Simulation summary

At the rev-vdW-DF2 level, the band of the O-H stretch of hydrogen-bonded OH bonded to two Hf (the higher in wavenumber of 2 such; one mode per cell) at the reacting site after the step O-H* + WF6 → O-WF5* + HF on hydroxylated m-HfO₂(1̄11) surface (OH coverage: 2.3 nm⁻² terminal, 2.3 nm⁻² bridging) (1.3 nm² cell) (remark: such values missed their lab check in r2SCAN+rVV10; the product may have lower forms) shows a harmonic wavenumber of 3425 cm-1.
According to r²SCAN+rVV10, the band of the wag of BH2 bonded to Ge and Si (one mode per cell) at the reacting site after the step B2H6(g) → BH3* + BH3(g) (at the two atoms of one dimer (bare Si and bare Ge)) on otherwise H-covered Si(001)-2×1 (2.4 nm² cell) (remark: the product may have lower forms) has a harmonic wavenumber of 784 cm-1 and a harmonic wavenumber with D in place of H of 601 cm-1.
According to r2SCAN, the hydrogen–hydrogen complex (Hᵢ–Hᵢ) in hafnium(IV) silicate (HfSiO₄) [I4₁/amd, no. 141] (charge -2, C2 symmetry, local vibrational mode: the highest of 4, shared by the defect's H and H) has a harmonic wavenumber of 2135 cm-1 and a harmonic wavenumber (D in place of H at both of the defect's H) of 1530 cm-1.
At the r2SCAN level, an interstitial hydrogen atom in indium monophosphide (InP) (charge +1, C3v symmetry, local vibrational mode: the 2nd highest of 4 found about its light atoms, a bend or wag of H across its bond to P, 2-fold degenerate) (remark: further local modes may be missing) shows a harmonic wavenumber of 419 cm-1 and a harmonic wavenumber (64-site cell, one k-point) of 415 cm-1.
According to r²SCAN+rVV10, the band of the Si-O stretch of OH bonded to Si (mixed with the bend of OH bonded to Si; motion of the slab's own bonds; the higher in wavenumber of 2 such; one mode per cell) at the reacting site after the step O-H* + SiH3(NiPr2) → O-SiH3* + HNiPr2 on amorphous SiO₂ surface carrying 4.1 × 10¹⁴ OH/cm² (1.5 nm² cell) (remark: such values missed their lab check in r2SCAN+rVV10; one small patch, and a learned potential made the glass; the product may have lower forms) has a harmonic wavenumber of 1054 cm-1 and a harmonic wavenumber with D in place of H of 1023 cm-1.
At the r²SCAN+rVV10 level, the band of the Si-N stretch of NH2 bonded to Si (mixed with the motion of the slab's own bonds; one mode per cell) at the reacting site after the step N-H* + SiMe2(NMe2)2 → N-SiMe(NMe2)2* + CH4 on β-Si₃N₄(0001) with NH₂ and NH coverages of 6.0 and 6.0 nm⁻² (1.5 nm² cell) (remark: such values missed their lab check in r2SCAN+rVV10; the product may have lower forms) shows a harmonic wavenumber of 849 cm-1 and a harmonic wavenumber with D in place of H of 812 cm-1.
At the r²SCAN+rVV10 level, the band of the O-H stretch of hydrogen-bonded OH bonded to two Zr (3 modes per cell) on hydroxylated monoclinic ZrO2(-111), with 2.3 terminal OH, 2.3 bridging OH and 2.3 H2O per nm² (1.3 nm² cell) (remark: such values missed their lab check in r2SCAN+rVV10) shows a harmonic wavenumber (intensity-weighted mean) of 3543 cm-1 and a harmonic wavenumber with D in place of H of 2579 cm-1.
At the PBEsol level, the band of the antisymmetric deformation of SiH3 bonded to Si (4 modes per cell) at the reacting site after the step Si2H6(g) → SiH3* + SiH3* (at the two atoms of one dimer (bare Si and bare Si)) on otherwise hydrogen-passivated Si₀.₅Ge₀.₅(001)-2×1 surface (2.5 nm² cell) (remark: the product may have lower forms) shows a harmonic wavenumber (intensity-weighted mean) of 886 cm-1.
According to HSE06 at r²SCAN's lattice, the hydrogen–hydrogen complex (Hᵢ–Hᵢ) in cubic boron monoarsenide [F4̄3m, no. 216] (charge 0, C3v symmetry, local vibrational mode: the highest of 6, mainly a stretch of B-H) (remark: the cell may be too small) has a harmonic wavenumber (64-site cell, one k-point) of 2627 cm-1.
At the r2SCAN level, Si on Ga's site next to interstitial O in InGaZnO4 [P2/m] (Ga and Zn ordered in rows, charge +1, C1 but nearly Cs symmetry, local vibrational mode: the 4th highest of 4, mainly a stretch of Si-O) (remark: its lab check passed, but had no case like this) shows a harmonic wavenumber of 759 cm-1, a harmonic wavenumber (¹⁸O in place of ¹⁶O at the defect's O) of 752 cm-1 and a harmonic wavenumber (³⁰Si in place of ²⁸Si at the defect's Si) of 758 cm-1.
According to r²SCAN+rVV10, a gain peak (mostly the O-H stretch of hydrogen-bonded OH bonded to two Al and Hf; the higher in wavenumber of 2 such) in the infrared difference spectrum (after less before, reacting groups only, field normal to the surface, 20 cm-1 line width) of the step O-HfCl3* + H2O → O-HfCl2(OH)* + HCl (earlier: HfCl4 binds at O-H and loses Cl as HCl) on α-Al₂O₃(0001) (hydroxylated, bridging OH: 15.3 nm⁻²) (1.4 nm² cell) (remark: such values missed their lab check in r2SCAN+rVV10; the product may have lower forms) has a harmonic wavenumber of 3431 cm-1.
According to r²SCAN+rVV10, a loss peak (mostly the antisymmetric Ge-H stretch of GeH2 bonded to two Ge) in the infrared difference spectrum (after less before, reacting groups only, field normal to the surface, 20 cm-1 line width) of the step H* + H* → H2(g) (with both atoms from the first of two neighbouring top atoms that aren't dimerised (GeH-H and GeH-H); each site atom also has an outer H) on H-passivated Ge(001)-2×1 (2.6 nm² cell) (remark: the product may have lower forms) has a harmonic wavenumber of 2111 cm-1.
According to PBEsol at r²SCAN's lattice, the silicon–carbon complex (Si_C–Cᵢ) in 4H-carborundum [P6₃mc, no. 186] (4H polytype, charge 0, C1 symmetry, local vibrational mode: the 3rd highest of 3, mostly of atoms other than the defect's C, in a phonon gap) (remark: its lab check passed, but had no case like this) has a harmonic wavenumber of 645 cm-1.
At the r²SCAN+rVV10 level, the band of the antisymmetric N-H stretch of weakly hydrogen-bonded NH2 bonded to Ga (the higher in wavenumber of 2 such; 3 modes per cell) on GaN(0001) with Ga on-top site coverages θ(NH₂) = 0.75 and θ(NH₃) = 0.25 (1.0 nm² cell) (remark: the slab has an unscreened polarization field) shows a harmonic wavenumber (intensity-weighted mean) of 3552 cm-1 and a harmonic wavenumber with D in place of H of 2616 cm-1.
At the HSE06 at r²SCAN's lattice level, the hydrogen–hydrogen complex (Hᵢ–Hᵢ) in zinc monoxide (ZnO) (charge 0, C3v symmetry, local vibrational mode: the highest of 3, mainly a stretch of H-H) shows a harmonic wavenumber of 4328 cm-1.
At the r2SCAN level, the phosphorus–vacancy complex (P_Se–V_Se) in 2H-tungsten(IV) selenide (2H polytype, at the measured lattice, charge 0, C3v symmetry, local vibrational mode: the highest of 2) shows a harmonic wavenumber of 394 cm-1.
At the ωB97X-D3(BJ) level, gaseous InHF2⁺ (doublet, rearranged, cation of: difluorohydridoindium) shows a harmonic wavenumber (mode 1 of 6 in ascending order) of 73 cm-1, a harmonic wavenumber (mode 2 of 6 in ascending order) of 232 cm-1, a harmonic wavenumber (mode 3 of 6 in ascending order) of 283 cm-1, a harmonic wavenumber (mode 4 of 6 in ascending order) of 428 cm-1, a harmonic wavenumber (mode 5 of 6 in ascending order) of 618 cm-1 and a harmonic wavenumber (mode 6 of 6 in ascending order) of 3912 cm-1.
At the ωB97X-D3(BJ) level, gaseous AsFCl2⁻ (doublet, anion of: dichlorofluoroarsine) shows a harmonic wavenumber (mode 1 of 6 in ascending order) of 46 cm-1, a harmonic wavenumber (mode 2 of 6 in ascending order) of 109 cm-1, a harmonic wavenumber (mode 3 of 6 in ascending order) of 199 cm-1, a harmonic wavenumber (mode 4 of 6 in ascending order) of 246 cm-1, a harmonic wavenumber (mode 5 of 6 in ascending order) of 253 cm-1 and a harmonic wavenumber (mode 6 of 6 in ascending order) of 657 cm-1.
According to r2SCAN, the magnesium–nitrogen complex (Mg_Al–N_O) in rhombohedral perovskite lanthanum aluminium oxide (charge +3, C1 symmetry, local vibrational mode: the 2nd highest of 2 found about its light atoms, mainly a stretch of O-N) (remark: its lab check passed, but had no case like this; the defect has a further local mode, which wasn't calculated) has a harmonic wavenumber of 966 cm-1, a harmonic wavenumber (¹⁵N in place of ¹⁴N at the defect's N) of 947 cm-1 and a harmonic wavenumber (¹⁸O in place of ¹⁶O at an O 1.37 Å from the defect's N) of 949 cm-1.
According to PBEsol, the band of the antisymmetric C-H stretch of CH3 bonded to C (the higher in wavenumber of 2 such; one mode per cell) at the reacting site after the step EtSH → SEt* + H* (EtSH dissociates at a bond to H) on clean Cu(111) (0.9 nm² cell) (remark: such values missed their lab check in r2SCAN+rVV10; the product may have lower forms) has a harmonic wavenumber of 3034 cm-1.
According to RPBE at r²SCAN's lattice, interstitial C in wurtzite AlN [P63mc] (charge +4, C3v symmetry, local vibrational mode: the highest of 2, 2-fold degenerate) has a harmonic wavenumber of 1212 cm-1.
According to ωB97X-D3(BJ), gaseous Rh(O)H⁺ (quartet, cation of: hydridooxorhodium) has a harmonic wavenumber (mode 1 of 3 in ascending order) of 754 cm-1, a harmonic wavenumber (mode 2 of 3 in ascending order) of 845 cm-1 and a harmonic wavenumber (mode 3 of 3 in ascending order) of 2238 cm-1.
At the ωB97X-D3(BJ) level, gaseous YO(OH)⁻ (doublet, anion of: hydroxooxoyttrium) shows a harmonic wavenumber (mode 1 of 6 in ascending order) of 152 cm-1, a harmonic wavenumber (mode 2 of 6 in ascending order) of 374 cm-1, a harmonic wavenumber (mode 3 of 6 in ascending order) of 397 cm-1, a harmonic wavenumber (mode 4 of 6 in ascending order) of 508 cm-1, a harmonic wavenumber (mode 5 of 6 in ascending order) of 784 cm-1 and a harmonic wavenumber (mode 6 of 6 in ascending order) of 3955 cm-1.
At the r2SCAN level, the scandium–hydrogen complex (Sc_Hf–Hᵢ) in hafnium zirconate (HfZrO₄) [Pc, no. 7] (polar orthorhombic phase, Hf and Zr in alternate (001) planes, charge +1, C1 symmetry, local vibrational mode: the 2nd highest of 3, a bend or wag of H across its bond to O) shows a harmonic wavenumber of 975 cm-1 and a harmonic wavenumber (¹⁸O in place of ¹⁶O at an O 0.98 Å from the defect's H) of 972 cm-1.
According to PBEsol, the band of the in-plane vibration of H bonded to three Ru (the lower in wavenumber of 2 such; one mode per cell) at the reacting site after the step NH3 → NH2* + H* (NH3 dissociates at a bond to H) on clean Ru(0001) (1.0 nm² cell) (remark: such values missed their lab check in r2SCAN+rVV10; the product may have lower forms) has a harmonic wavenumber of 828 cm-1.
According to ωB97X-D3(BJ), gaseous CuF(OH) (name: fluoro(hydroxo)copper) has a harmonic wavenumber (mode 1 of 6 in ascending order) of 59 cm-1, a harmonic wavenumber (mode 2 of 6 in ascending order) of 188 cm-1, a harmonic wavenumber (mode 3 of 6 in ascending order) of 605 cm-1, a harmonic wavenumber (mode 4 of 6 in ascending order) of 703 cm-1, a harmonic wavenumber (mode 5 of 6 in ascending order) of 778 cm-1 and a harmonic wavenumber (mode 6 of 6 in ascending order) of 3866 cm-1.